DFT results

formula  system  functional  remark  result
Ru(0001) slab with a N(CH$_3$)$_3$ adsorbate layer  simulation cell of 1.02 nm² in the surface plane  r2SCAN+rVV10//rev-vdW-DF2  at best metastable in rev-vdW-DF2  E$_{ads}$ per adsorbate at 3.9 nm⁻² (average, negative = bound) -0.89 eV
an adlayer of NO on Ir(111)  1.03 nm² cell  RPBE//rev-vdW-DF2  -  E$_{ads}$ per adsorbate at 15.5 nm⁻² (average, negative = bound) -0.84 eV
NO adlayer on the Si-terminated Mo$_5$Si$_3$ (110) facet  simulation cell of 1.01 nm² in the surface plane  rev-vdW-DF2  not checked against measurements; at best metastable in rev-vdW-DF2; lies above a mixture of thinner and denser layers in rev-vdW-DF2  E$_{ads}$ per adsorbate at 8.0 nm⁻² (average, negative = bound) -1.98 eV
Mo(110) slab with a PF$_3$ adsorbate layer  simulation cell of 1.12 nm² in the surface plane  optB88-vdW//rev-vdW-DF2  -  E$_{ads}$ per adsorbate at 0.9 nm⁻² (average, negative = bound) -1.53 eV; E$_{ads}$ per adsorbate at 1.8 nm⁻² (average, negative = bound) -1.56 eV; E$_{ads}$ per adsorbate at 2.7 nm⁻² (average, negative = bound) -1.56 eV; E$_{ads}$ per adsorbate at 3.6 nm⁻² (average, negative = bound) -1.57 eV; E$_{ads}$ per adsorbate at 4.5 nm⁻² (average, negative = bound) -1.57 eV; E$_{ads}$ per adsorbate at 5.3 nm⁻² (average, negative = bound) -1.47 eV
Rh(211) slab with a NH$_3$ adsorbate layer  simulation cell of 1.07 nm² in the surface plane  optB88-vdW//rev-vdW-DF2  -  E$_{ads}$ per adsorbate at 0.9 nm⁻² (average, negative = bound) -1.20 eV; E$_{ads}$ per adsorbate at 3.7 nm⁻² (average, negative = bound) -1.02 eV; E$_{ads}$ per adsorbate at 5.6 nm⁻² (average, negative = bound) -0.85 eV; E$_{ads}$ per adsorbate at 7.5 nm⁻² (average, negative = bound) -0.71 eV
C$_6$H$_6$ overlayer on C54 TiSi$_2$(131) (mixed Si/Ti termination, a < b < c)  simulation cell of 1.11 nm² in the surface plane  rev-vdW-DF2  not checked against measurements  E$_{ads}$ per adsorbate at 0.9 nm⁻² (average, negative = bound) -1.46 eV; E$_{ads}$ per adsorbate at 1.8 nm⁻² (average, negative = bound) -1.13 eV; E$_{ads}$ per adsorbate at 2.7 nm⁻² (average, negative = bound) -0.99 eV
AlF* on Al/Co-terminated CoAl(110)  simulation cell of 0.91 nm² in the surface plane  r2SCAN+rVV10//rev-vdW-DF2  not checked against measurements; the surface itself rearranges; the slab's lower magnetic state isn't used  E$_{ads}$ per adsorbate at 15.4 nm⁻² (average, negative = bound) -2.53 eV
Mo/N-terminated β-Mo$_2$N(001) with an adsorbed layer of NO  simulation cell of 1.08 nm² in the surface plane  optB88-vdW//rev-vdW-DF2  not checked against measurements; the surface itself rearranges; lies above a mixture of thinner and denser layers in rev-vdW-DF2  E$_{ads}$ per adsorbate at 13.0 nm⁻² (average, negative = bound) -2.42 eV
adlayer of dmbd on Al-terminated RuAl(100)  1.61 nm² cell, dmbd: 2,3-dimethylbutadiene  rev-vdW-DF2  not checked against measurements; a forced packing, past saturation; lies above a mixture of thinner and denser layers in rev-vdW-DF2  E$_{ads}$ per adsorbate at 3.1 nm⁻² (average, negative = bound) -1.24 eV
an adlayer of cod on Al/Ir-terminated IrAl(110)  1.79 nm² cell, cod: 1,5-cyclooctadiene  rev-vdW-DF2  not checked against measurements  E$_{ads}$ per adsorbate at 0.6 nm⁻² (average, negative = bound) -1.87 eV; E$_{ads}$ per adsorbate at 1.1 nm⁻² (average, negative = bound) -1.74 eV; E$_{ads}$ per adsorbate at 1.7 nm⁻² (average, negative = bound) -1.54 eV; E$_{ads}$ per adsorbate at 2.2 nm⁻² (average, negative = bound) -1.45 eV; E$_{ads}$ per adsorbate at 2.8 nm⁻² (average, negative = bound) -1.37 eV; E$_{ads}$ per adsorbate at 3.4 nm⁻² (average, negative = bound) -1.10 eV
an adlayer of PF3 on Pt(111)  1.29 nm² cell  rev-vdW-DF2  a forced packing, past saturation  E$_{ads}$ per adsorbate at 6.2 nm⁻² (average, negative = bound) -1.15 eV; E$_{ads}$ per adsorbate at 7.0 nm⁻² (average, negative = bound) -0.86 eV